r2SCAN gives In2Ir2NiZnZr3 in Amm2, No. 38 a mean Bader charge (Zr) of 1.65 e, a mean Bader charge (Ni) of -0.85 e, a mean Bader charge (Ir) of -1.93 e, a mean Bader charge (Zn) of -0.14 e and a mean Bader charge (In) of -0.04 e.

r2SCAN predicts that Cs2Mo3O10 in C2/c, No. 15 has a mean Bader charge (Cs) of 0.93 e, a mean Bader charge (Mo) of 2.75 e and a mean Bader charge (O) of -1.01 e.